{"compound": "RbLaSeS", "space_group": "R3m, #160", "method": "r2SCAN+rVV10", "magnitude of the La quadrupole coupling constant [MHz]": 27.5, "highest zero-field quadrupole resonance frequency of the La nuclei [MHz]": 5.88, "V_zz(Se) [×10²¹ V/m²]": 0.97, "EFG asymmetry parameter η at the Se site": 0.00, "V_zz(S) [×10²¹ V/m²]": 0.157, "EFG asymmetry parameter η at the S site": 0.00}
{"compound": "C13H13ClN2O", "space_group": "P-1", "method": "r2SCAN+rVV10", "m_e* at 6° from b [m_0]": 1.6, "conduction-band effective mass 11° off the bc-plane normal [m_0]": 4.8, "electron effective mass at 4° from c* [m_0]": 40}
{"compound": "Mg₄RhPtSi₂", "space_group": "P-6m2, #187", "method": "DFT-r2SCAN", "λ at the reflectance dip [nm]": 690, "reflectance at the dip [%]": 43}
{"compound": "Zr₂Ni₆Si", "space_group": "C2/m, #12", "method": "DFT-r2SCAN", "R at λ = 450 nm [%]": 51, "R at λ = 550 nm [%]": 53, "R at λ = 633 nm [%]": 60, "R at λ = 650 nm [%]": 60}
{"compound": "CuCrSe₂", "space_group": "R3m, #160", "method": "DFT-r2SCAN", "magnitude of the Cr quadrupole coupling constant [MHz]": 0.087, "highest zero-field quadrupole resonance frequency of the Cr nuclei [MHz]": 0.043}
{"compound": "La₅CuIn₄", "space_group": "P4/mmm, #123", "method": "DFT-r2SCAN", "Bader partial charge averaged over La sites [e]": 1.17, "Bader partial charge averaged over Cu sites [e]": -1.21, "Bader partial charge averaged over In sites [e]": -1.16}
{"compound": "NdScNpO₆", "space_group": "P-31c, #163", "method": "DFT-r2SCAN", "electron effective mass m* [m_0]": 20.00}
{"compound": "Ce2PS", "space_group": "I41/amd", "method": "DFT-r2SCAN", "Ce 5d orbital occupancy per atom": 2.0, "Ce 4f orbital occupancy per atom": 1.2, "Ce 4f-band center vs. E_F (occupied states) [eV]": -0.52, "P 3p orbital occupancy per atom": 3.8, "P 3p-band center vs. E_F (occupied states) [eV]": -2.72, "S 3p orbital occupancy per atom": 4.5}